Computed values

RbPbSnTe2Cl (space group Pmn21) | a search for surface states (r²SCAN) | calculated gap at the face 1.05 eV
Y2Te3 (space group C2/m) | a search for surface states (r²SCAN) | calculated gap at the face 0.93 eV